crystal & symmetry & case & theory & remark & result & experiment \\
\hline
tetragonal ZrW2Mo5 & I4/mmm & - & LDA & - & density of states within about 0.2 eV of the Fermi level 0.549 states/eV per atom & - \\
trigonal ordered Ga0.75Al0.25N & P3m1 & - & GGA-PBEsol & - & theoretical band gap 2.32 eV & Ga0.75Al0.25N (alloy): optical gap 4.2 eV (film, nanostructure, 10 K, approximate absorption edge, waveguide layer in GaN quantum dot heterostructure, photoluminescence excitation) \\
rhombohedral Mo2Co3Cu & R-3m & - & HSEsol & - & theoretical band gap 0.00 eV & - \\
RaCd2As2 & P-3m1 & - & GGA-PBEsol & - & bulk modulus 50 GPa & - \\
Ti2NiGa & P4/mmm & on the lattice of Sc2NiGa & PBEsol+DMFT & - & largest lasting moment of a d shell in the paramagnet 0.409 μB; largest instantaneous moment of a d shell 1.694 μB; mass enhancement of the quasiparticles 1.538 & - \\
monoclinic pentalithium gallate (Li5GaO4) & P2/m & - & GW (G0W0 from r2SCAN) & - & theoretical smallest direct gap 6.544 eV & - \\
Mg2SeTe & P4/mmm & - & LDA & without LO-TO splitting & top optical phonon 257 cm-1 & - \\
B1 hafnium carbide & - & under uniaxial strain of +1.5% in the [110] direction & GGA-PBEsol & - & volume 12.3 Å³/atom & - \\